Computed values

Q: What does PBEsol + SOC + Landauer transport give for Cl at the Σ5 (310)[001] symmetric tilt grain boundary in bcc W (substituting for W, 6.3 solute atoms per nm²) (remark: the same calculation in r2SCAN missed its lab check on pure metals' clean boundaries; the solute changed the boundary's structure; may not be converged)?
A: The solute-induced increase in specific grain boundary resistance is 1.05 fΩ m², the AR is 2.29 fΩ m², the average electron reflection coefficient is 64.9 % and the specific Landauer conductance (per unit area) is 0.2833 ×10¹⁵ S/m².

Q: What does r2SCAN with half a core hole give for an O atom (of a hydroxyl; neighbours Ga at 1.86 Å (which has 4 O), Ga at 1.95 Å (5 O); H at 1.009 Å; 1.01 Å from the defect) at interstitial H (charge +1; as a hydroxyl; nearest metals Ga at 2.4 Å, Ga at 2.4 Å, Ga at 2.6 Å, Ga at 2.7 Å and Ga at 3.4 Å) in Ga2O3 in the amorphous phase (1 eV broadening, energy scale calibrated to ZnO's measured peak) (remark: such values missed their lab check; a learned potential made the glass)?
A: The photon energy at which the O K-edge absorption cross section first reaches 0.25 Mb is 533.95 eV, the O K-edge XAS centroid (528–548 eV) is 540.38 eV, the O K-edge XAS peak position (1st of 3 peaks) is 537.4 eV, the photon energy of O K-edge absorption peak 2 of 3 is 539.9 eV and the energy of the 3rd of 3 absorption maxima at the oxygen K edge is 542.3 eV.

Task: estimate the HSE06 hybrid DFT result for a vacancy–H defect pair (v_Si–H_i) in low quartz (SiO2) (net spin 1 μB at charge 0 and 0 μB at charge -1, in a metastable form at charge -1).
Answer: (0/-1) charge transition level above the VBM 4.08 eV and (0/-1) charge transition level below the CBM 3.74 eV

Q: What does HSE06 hybrid DFT give for Si-site vanadium adjacent to the H interstitial in 4H-SiC (4H polytype, charge +1, spin 1/2, on the quasi-cubic site of Si, about C1 symmetry, nucleus: C with 3 Si at 1.86 Å and 1 V at 1.98 Å, 1.98 Å from the atom with the most spin)?
A: The carbon-13 contact hyperfine coupling is -12.5 MHz, the anisotropic ¹³C HFC A_aniso (A∥ = A_iso + 2A_aniso) is 3.93 MHz, the Voronoi spin population of the atom is 0.021 electrons, the spin-up minus spin-down s occupation in the atom's PAW sphere is -0.002 electrons and the N_p↑ − N_p↓ in the atom's PAW sphere is 0.004 electrons.